Simulation summary

Task: estimate the PBEsol ΔSCF on r2SCAN+rVV10 geometries result for a surface Ru atom (bonded to 6 Al and 4 Ru, and to F of the adsorbate; level with the adsorbate-free surface's top heavy atom) beside intact adsorbed MoF6 on clean RuAl(110) (areal coverage of 1.00 per square nanometer) (remark: its lab check passed, but had no case like this; partly dissociated, with a bond stretched by over 18%; its calibration, in a metal, may not carry over; at best metastable, as a reacted form is lower).
Answer: EB(Ru 3d5/2) (EF = 0, calibrated to one experimental line) 278.66 eV

Task: estimate the PBEsol ΔSCF on r2SCAN+rVV10 geometries result for a surface Ru atom (bonded to H, O and 9 Ru; 1.1 Å below the adsorbate-free surface's top heavy atom; one of 2 alike) beside reacted PH3 (split into PH2 (on Ru) and H (on Ru)) on Ru(0001), with a quarter layer of O in hcp hollows (2×2) (coverage 0.99 per nm²) (remark: its lab check passed, but had no case like this; other products may be lower).
Answer: EB(Ru 3d5/2) (EF = 0, calibrated to one experimental line) 280.03 eV and Ru 3d5/2 core-level shift with respect to the substrate line 0.04 eV